Formula & Case & Method & Remark & O–Si bond length [angstrom] & O–Hf(ads) bond length [angstrom] \\
\hline
hydroxylated α-cristobalite SiO₂(101) (single silanols, 4.9 OH/nm²) & surface O atom (bonded to Si, and to Hf of the adsorbate; 0.3 Å below the adsorbate-free surface's top heavy atom) beside the adsorbed product of the step O-Hf(NEt2)3* + H2S → O-Hf(NEt2)2(SH)* + HNEt2 (earlier: Hf(NEt2)4 binds at O-H and loses NEt2 as HNEt2), coverage 0.61 per nm² & r2SCAN+rVV10 & the product may have lower forms & 1.60 & 1.98 \\